DFT results

Task: estimate the DFT (PBEsol) result for the Σ9 (111)/(-1-15)[1-10] asymmetric tilt grain boundary in CsCl-type RhAl (remark: not checked against measurements).
Answer: grain boundary energy 1.685 J/m^2

Q: What does RPBE give for fcc Ir Σ3 (11-1)/(-1-15) [1-10] asymmetric tilt grain boundary (remark: the same calculation in r2SCAN missed its lab check)?
A: The grain boundary energy is 1.395 J/m^2.

Q: What does DFT (PBEsol) give for the Σ3 [1-10] (110)/(114) asymmetrical tilt grain boundary in diamond-structure carbon (remark: not checked against measurements; may depend on the cell's size)?
A: The grain boundary energy is 2.474 J/m^2.

Task: estimate the r2SCAN meta-GGA result for the Σ99 (557)[1-10] symmetric tilt grain boundary in fcc Al (remark: this method missed its lab check).
Answer: grain boundary energy 0.527 J/m^2 and excess volume per unit area 0.33 Å

Task: estimate the r2SCAN meta-GGA result for the Σ3 (771)/(113) [1-10] asymmetric tilt grain boundary in rhodium, fcc phase (remark: this method missed its lab check).
Answer: grain boundary energy 0.816 J/m^2 and excess volume per unit area 0.18 Å

Q: What does RPBE give for the Σ9 (552)/(-1-12)[1-10] asymmetric tilt grain boundary in CsCl-type NiAl (remark: not checked against measurements; may depend on the cell's size)?
A: The grain boundary energy is 1.027 J/m^2.

Q: What does r2SCAN meta-GGA give for the Σ57 (558)[1-10] symmetric tilt grain boundary in bcc Mo (remark: this method missed its lab check)?
A: The grain boundary energy is 1.751 J/m^2 and the excess volume per unit area is 0.15 Å.

Task: estimate the RPBE result for the Σ41 (910)[001] symmetric tilt grain boundary in bcc Ta (remark: the same calculation in r2SCAN missed its lab check; a lower structure may exist).
Answer: grain boundary energy 0.956 J/m^2

Task: estimate the r2SCAN meta-GGA result for the asymmetric 48.9° grain boundary (1 -4 0)/(-10 -2 7) (Σ51) in fcc Cu (remark: not checked against measurements).
Answer: grain boundary energy 0.99 J/m^2

Task: estimate the RPBE result for (40-43)[1-210] symmetric tilt grain boundary in hcp Ru (remark: the same calculation in r2SCAN missed its lab check).
Answer: grain boundary energy 1.611 J/m^2

Q: What does r2SCAN meta-GGA give for the Σ3 (112)[1-10] symmetric tilt grain boundary in fcc Au (remark: this method missed its lab check)?
A: The grain boundary energy is 0.202 J/m^2 and the excess volume per unit area is 0.23 Å.

Task: estimate the RPBE result for the BCC W asymmetric tilt GB (Σ3, GB planes (55-4)/(-1-18), tilt axis [1-10]) (remark: the same calculation in r2SCAN missed its lab check).
Answer: grain boundary energy 1.353 J/m^2